Q: What does r2SCAN+rVV10 give for a surface Al atom (bonded to 9 Al, and to C of the adsorbate; 0.1 Å above the adsorbate-free surface's top heavy atom) beside the adsorbed product of the step W(CO)6 → W(CO)5* + CO* on clean Al(111) (coverage 0.91 per nm²) (remark: the product may have lower forms)?
A: The minimum Al–Al bond length is 2.81 Å, the length of the longest aluminum–aluminum bond is 2.90 Å and the distance from surface Al to the bonded C atom of the adsorbate is 2.02 Å.